{"formula": "clean W(110)", "case": "Ga atom (in C2H6Ga; bonded to 2 C, and to 4 W of the surface) of the adsorbed product of the step GaMe3 → GaMe2* + Me*, adsorption density 0.88 nm⁻²", "xc": "r²SCAN+rVV10", "remark": "the product may have lower forms", "Ga-C bond length (min) [Å]": 1.97, "length of the longest gallium–carbon bond [Å]": 2.04, "minimum Ga–W bond distance to the substrate [Å]": 2.61, "d_max(Ga–W) to the surface [Å]": 3.12, "Δz above the uppermost heavy atom of the adsorbate-free surface [Å]": 2.1}
{"formula": "bare (110) face of GaAs", "case": "Ga atom (in C4H10Ga; bonded to 2 C, and to 2 As of the surface) of reacted GaEt3 (split into C4H10Ga (on As) and C2H5 (on Ga)), adsorption density 0.74 nm⁻²", "xc": "r²SCAN+rVV10", "remark": "other products may be lower", "Ga-C bond length (min) [Å]": 1.97, "length of the longest gallium–carbon bond [Å]": 1.98, "minimum Ga–As bond distance to the substrate [Å]": 2.54, "d_max(Ga–As) to the surface [Å]": 2.80, "Δz above the uppermost heavy atom of the adsorbate-free surface [Å]": 1.6}